Calculated properties

rev-vdW-DF2 run on InAlS3 (space group R3m) finished: mean atomic volume = 21.6 Å³ per atom
PET-MAD-S 1.6 (machine-learned potential) run on CuAgBr6 (space group P312) finished: E_f = -0.24 eV atom⁻¹
MS2 run on SnCdSeTe, ultrathin sheet, +2% equibiaxial in-plane strain finished: calculated energy band gap = 0.53 eV
HSE06 hybrid DFT run on B1 PbTe, applied [110]–[001] shear of +2.4% finished: calculated min. direct gap = 1.164 eV, strain energy = 0.975 meV/atom, τ_shear = 0.377 GPa [experiment: unstrained PbTe (rocksalt, Fm-3m): smallest direct gap 0.32 eV (300 K, direct)]
PET-OMat-S (machine-learned potential) run on IrMo8 (space group I4/mmm) finished: C44 = 85.04 GPa, Voigt-Reuss-Hill Poisson ratio ν_VRH = 0.344, polycrystalline longitudinal sound velocity = 5.687 km s⁻¹, vt (polycrystal) = 2.770 km s⁻¹, θD from elastic constants = 370.1 K
r2SCAN meta-GGA run on Cu2YMg (space group P63/mmc), under 5 GPa pressure finished: volumetric strain = -5.660 %
r2SCAN meta-GGA run on CuAu3Sc4 (space group P4/mmm) finished: density = 9.191 g/cm^3, ⟨dNN⟩ = 2.893 Å, lattice constant a = 3.350 Å, c lattice constant = 13.43 Å, mean distance between the gold site and the 8 closest atoms = 2.923 Å
SOGGA run on SrSn2NiF8 (space group P2/m), on the lattice of SrCo2NiF8 finished: magnetic moment per atom = 0.17 Bohr magnetons per atom